Simulation summary

WO3 in Pbcn (+3.6% uniaxial strain along [001]) was studied in HSE06, where its computed band gap equals 2.8 eV. In the lab, unstrained WO3 (monoclinic, P21/c) shows a band gap of 2.8 eV.

Within HSE06, tetragonal Y$_{4}$ScSb$_{5}$ in #87 is found to have a density of states within about 0.2 eV of the Fermi level of 0.100 states/eV per atom.

Within HSE06, monoclinic LiGeBiSe$_{3}$ in #8 is found to have a volume of 24 Å³ per atom.

Within mBEEF, hexagonal CaLa$_{2}$Zn$_{6}$ in #191 (remark: doubtful: it includes the strain energy of another functional's geometry) is found to have a formation energy of -0.3 eV per atom.

tetragonal HgSnBi$_{2}$ in #123 was studied in HISS (remark: doubtful: it includes the strain energy of another functional's geometry), where its energy relative to the Fm-3m order equals -19.99 meV/atom.

rock-salt RbF in Fm-3m (+1% uniaxial strain along [001]) was studied in HSE06@PBE, where its computed band gap equals 7.8 eV. Experiment gives unstrained RbF (Fm-3m) a band gap of 10.4 eV.

Within GGA-PBEsol, pseudowollastonite-type strontium metasilicate (+1.2% uniaxial strain parallel to [010]) is found to have a mean electron effective mass of 0.45 electron masses.

trigonal Hf$_{2}$ZrNbS$_{8}$ in #156 was studied in HSE06+D3(BJ), where its density of states within about 0.4 eV of the Fermi level equals 0.146 states/eV per atom.